Calculated properties

formula, space group, case, method, remark, result, experiment
La2AuAl7, P4mm, "Ga substituting for Al (site 2 of 5), 1 in 28", hybrid DFT (HSE06), -, substitution energy E_sub -0.34 eV, -
CuZn₃Ga, Cmcm, -, DFT (r2SCAN), -, computed electronic band gap 0.00 eV, -
ordered LaHf₀.₅Zr₀.₅Pt, Ibam, -, DFT (PBEsol), -, ΘD (elastic) 170.6 K, -
LaRuIn₄, Pmma, -, PET-OMat-S (machine-learned potential), -, volume 24.1 Å³/atom, -
chalcopyrite MgGeP₂, -, "N-on-P substitution (N(P)), substitution level 1/16", hybrid DFT (HSE06), -, computed largest energy gap near the Fermi level 1.920 eV; computed energy gap between occupied and unoccupied states 1.920 eV, "undoped MgGeP2 (sphalerite, F-43m): band gap = 2.0 eV"
Ga2PAs, P21/m, "(010) surface, 9.8 Å film", r2SCAN+SOC, doubtful: it includes the strain energy of another functional's geometry, E_surf 0.85 J/m2, -
TiTaPtAl₃, Amm2, "Au-on-Pt substitution (Au(Pt)), substitution level 1/6", r2SCAN+rVV10, -, density of electronic states g(E) within roughly 0.4 eV on either side of the Fermi level 0.421 states/eV per atom, -
WSnS4, Cm, "sheet, 4 layers", rMS-RPBEl, -, vacuum work function 5.77 eV, -
CsMnVCl6, P312, "(11-20) surface, 12.6 Å film", DFT (PBEsol), -, density of electronic states g(E) within roughly 0.2 eV on either side of the Fermi level 0.579 states/eV per atom; spin polarisation in the vicinity of the Fermi level 100 %; maximum local spin moment 4.381 μB, -
ZrPdAg, I4mm, -, PET-OMAD-S (machine-learned potential), -, formation energy from the elements -0.48 eV/atom, -
PtPd₄Bi(010), C2/m, 8.5 Å thick film, hybrid DFT (HSE06), -, density of electronic states g(E) within roughly 0.2 eV on either side of the Fermi level 0.433 states/eV per atom, -
ZnSn4, Ccce, -, WC, doubtful, density of electronic states g(E) within roughly 0.2 eV on either side of the Fermi level 0.397 states/eV per atom, -
Cu₂HgSnSeTe₃, Cm, "S-on-Se substitution (S(Se)), substitution level 1/4", DFT (r2SCAN), -, cell length a 8.684 Å; length of lattice vector b 8.697 Å; lattice parameter c 7.422 Å; mean dopant–neighbour distance over the 4 closest atoms 2.440 Å; ΔV_atom/V_atom -0.855 %, -
Zr₄CoNi, I422, -, DFT (r2SCAN), -, volume 18.2 Å³/atom, -
VCl₃, C2/m, "atomically thin sheet, 2-layer slab", rVV10, -, density of electronic states g(E) within roughly 0.2 eV on either side of the Fermi level 0.855 states/eV per atom; spin polarisation in the vicinity of the Fermi level 100 %; maximum local spin moment 1.779 μB, -
V(001), Pm3̄n, 4.1 Å thick film, hybrid DFT (HSE06), -, vacuum work function 4.18 eV, V (Im-3m): work function = 4.44 eV (contact potential)
δ-SrSiO₃, -, "Y-on-Sr substitution (Y(Sr)) (site 3 of 3), substitution level 1/6", DFT (r2SCAN), -, cell length a 6.958 Å; length of lattice vector b 6.962 Å; lattice parameter c 9.661 Å; mean dopant–neighbour distance over the 6 closest atoms 2.410 Å; ΔV_atom/V_atom -0.706 %, -
Ti₆Sn₂O, P3̄m1, -, SOGGA, doubtful: it includes the strain energy of another functional's geometry, formation energy from the elements -0.98 eV/atom, -
Mo₂W₂Cr₉, R3m, -, PET-OMat-S (machine-learned potential), -, volume 13.1 Å³/atom, -
HfPtSi, Pnma, "Sn-on-Pt substitution (Sn(Pt)), substitution level 1/8", hybrid DFT (HSE06), -, computed energy gap between occupied and unoccupied states 0.000 eV, -
Zr4AlAs, P4/mcc, "(101) surface, 8.4 Å film", r2SCAN+SOC, -, density of electronic states g(E) within roughly 0.2 eV on either side of the Fermi level 0.806 states/eV per atom, -
ScAlO₃(010), P2₁/m, 11.3 Å thick film, HSE12s, -, computed minimum direct band gap 5.268 eV, -
Ta₈CuN₉, R3m, middle pair, HISS, doubtful: it includes the strain energy of another functional's geometry, E_int of the pair (< 0 for attraction) 0.426 eV, -
Au₃GaSn(010), P2₁/m, 6.3 Å thick film, r2SCAN+SOC, doubtful, density of electronic states g(E) within roughly 0.2 eV on either side of the Fermi level 0.361 states/eV per atom, -